{"compound": "Zn3N2 (zinc nitride)", "space_group": "Ia-3, no. 206", "system": "substitutional Ga impurity at the Zn site, substituted fraction x = 1/24", "method": "AM05", "calculated gap between the highest occupied and lowest unoccupied levels [eV]": 0.000}
{"compound": "Cu2CdSnSTe3", "space_group": "Cm", "method": "HISS", "calculated gap between the highest occupied and lowest unoccupied levels [eV]": 1.195}
{"compound": "Bi2MnNiO6", "space_group": "P21/c", "system": "neutral Mn-on-Ni antisite, 40-atom cell", "method": "HISS", "calculated gap between the highest occupied and lowest unoccupied levels [eV]": 0.855, "total magnetization of the cell [μB]": 23, "maximum spin magnetic moment on a single atom [μB]": 4.156}
{"compound": "In8N3P2As3", "space_group": "Pm, no. 6", "system": "neutral P monovacancy (site 2 of 2), periodic cell with 32 atoms", "method": "HISS", "calculated gap between the highest occupied and lowest unoccupied levels [eV]": 0.000}
{"compound": "HfSnSSe3", "space_group": "P3m1", "system": "As substituting for S (next to 3 Sn), 1 in 6", "method": "vdW-DF3-opt2", "calculated gap between the highest occupied and lowest unoccupied levels [eV]": 0.000}
{"compound": "InGaAl2P4", "space_group": "P2221, no. 17", "system": "substitutional Zn impurity at the Ga site, substituted fraction x = 1/4", "method": "r2SCAN0", "calculated gap between the highest occupied and lowest unoccupied levels [eV]": 0.000, "maximum spin magnetic moment on a single atom [μB]": 0.132}
{"compound": "IrAsTe", "space_group": "P21/c, no. 14", "system": "neutral Ir monovacancy, periodic cell with 24 atoms", "method": "EV93", "calculated gap between the highest occupied and lowest unoccupied levels [eV]": 0.000}
{"compound": "Zn3Mo2O9", "space_group": "P21/m, no. 11", "system": "substitutional Ag impurity at the Zn site (site 3 of 3), substituted fraction x = 1/6", "method": "M06-SX", "calculated gap between the highest occupied and lowest unoccupied levels [eV]": 2.877, "total magnetization of the cell [μB]": 1, "maximum spin magnetic moment on a single atom [μB]": 0.565}
{"compound": "Cd4Zn3S5Te2", "space_group": "R3m, no. 160", "system": "neutral Te antisite on the Zn site (site 2 of 3), periodic cell with 42 atoms", "method": "GAM", "calculated gap between the highest occupied and lowest unoccupied levels [eV]": 0.035}
{"compound": "LaPd6In", "space_group": "P4/mmm, no. 123", "system": "substitutional Sn impurity at the In site, substituted fraction x = 1/4", "method": "HSE06", "calculated gap between the highest occupied and lowest unoccupied levels [eV]": 0.000}
{"compound": "HgZn5S3Te3", "space_group": "P3m1, no. 156", "system": "substitutional Al impurity at the Zn site (site 1 of 5), substituted fraction x = 1/15", "method": "HSE06", "calculated gap between the highest occupied and lowest unoccupied levels [eV]": 0.000}
{"compound": "In7As3Sb4", "space_group": "Cm", "system": "neutral In vacancy (site 6 of 7), 42-atom cell", "method": "HSE06", "remark": "doubtful: the moment doesn't fit the electron count, so bands are partly filled on this k-mesh", "calculated gap between the highest occupied and lowest unoccupied levels [eV]": 0.000, "total magnetization of the cell [μB]": 1.499, "maximum spin magnetic moment on a single atom [μB]": 0.123}
{"compound": "BaSrPt", "space_group": "F-43m, no. 216", "method": "r2SCAN+rVV10", "calculated gap between the highest occupied and lowest unoccupied levels [eV]": 0.000}
{"compound": "chalcopyrite cadmium tin phosphide", "system": "substitutional Ni impurity at the Cd site, Ni doping level: 25%", "method": "LDA+U", "calculated gap between the highest occupied and lowest unoccupied levels [eV]": 0.000}
{"compound": "Sr4HgPb2", "space_group": "R-3m, no. 166", "system": "substitutional Sc impurity at the Sr site (7-fold site), substituted fraction x = 1/16", "method": "r2SCAN+rVV10", "remark": "doubtful: the moment doesn't fit the electron count, so bands are partly filled on this k-mesh", "calculated gap between the highest occupied and lowest unoccupied levels [eV]": 0.000}
{"compound": "CsTlCl2", "space_group": "R3m, no. 160", "system": "substitutional Cd impurity at the Tl site, Cd doping level: 25%", "method": "DD-r2SCANH", "calculated gap between the highest occupied and lowest unoccupied levels [eV]": 3.025, "total magnetization of the cell [μB]": 1, "maximum spin magnetic moment on a single atom [μB]": 0.343}